Computed values

formula, symmetry, system, method, remark, result
O32 Sc8 V7 W1, P1, -, DFT-HSE06, -, calculated band gap 2.1 eV
S1 Sb2 Se2, Pnma, -, r²SCAN+rVV10, -, static permittivity behind the polarons 60.8; mean energy of the longitudinal polar phonons 20 meV
chalcopyrite zinc tin diphosphide, -, -, DFT-HSE06, -, "complexity factor of the holes in HSE06 1.9; hole mass in HSE06, in the lightest direction 0.47 mₑ; hole mass in HSE06, in the heaviest direction 0.51 mₑ; least vertical distance from the holes' band to the next, near its edge, in HSE06 0.01 eV; assured complexity factor of the holes in HSE06 1.9; assured density-of-states mass of the holes in HSE06 0.75 mₑ"
ErNiO3, P21/c, -, r²SCAN+U, -, shear modulus 92 GPa; Young's modulus 239 GPa
Zn2Ni3SbO8, P4332, -, DFT-r2SCAN, -, largest atomic moment 1.64 μB; magnetisation 0.00 T; lead of parallel spins over the best other order -3 meV per magnetic atom
Mn4Fe3Al, R-3m, (11-20) surface, DFT-r2SCAN, -, surface energy 2.0 J/m²
Cu1 S3 Sr1 Y1, Pnma, -, DFT-HSE06, -, magnetic moment 0.0 μB per atom
Al2 Mo1 O6, Pbcn, -, r²SCAN+U, -, density 4.80 g/cm³; energy above competing phases 57 meV/atom
Au4 La3, R-3, -, DFT-r2SCAN, -, bulk modulus 75 GPa
Ag2HgSiSeS3, Pmn21, -, r²SCAN+rVV10, -, mean surface energy of the equilibrium shape 0.39 J/m²; share of the equilibrium shape on its main form of face 36 %
Cs1 Cu1 Nd2 S4, Cmcm, -, DFT-HSE06, 4f levels left out, calculated least direct gap 1.94 eV; calculated band gap with spin-orbit coupling 1.88 eV
Ac5 Se4 Si1, I4/m, -, r²SCAN+rVV10, -, elongation of the equilibrium shape 1; flatness of the equilibrium shape 1.003; mean surface energy of the equilibrium shape 0.76 J/m²; formation energy of a 5 nm particle -1.732 eV per atom; sphericity of the equilibrium shape 0.85
Co1 P1 Ti1(210) surface, Pnma, -, RPBE, -, adsorption energy of H by RPBE -0.83 eV; adsorption energy of OH by RPBE -0.82 eV; adsorption energy of H less that of OH by RPBE -0.01 eV
Co8 Mn3 Si5, Pm-3m, beryllium dissolved at low concentration, DFT-r2SCAN, -, heat of solution of Be on Si's site -0.67 eV; heat of solution of Be on Si's site at saturation 0.35 eV; change of volume by one atom of Be on Si's site -4.5 Å³
Hg3 Sr5, I4/mcm, -, DFT-r2SCAN, -, formation energy -0.4 eV per atom
Au1 Ca3 Sn3, C2/m, -, DFT-r2SCAN, -, density 5.79 g/cm³; energy above competing phases 0 meV/atom; cohesive energy 3.55 eV/atom; states at Fermi level 0.24 per eV per atom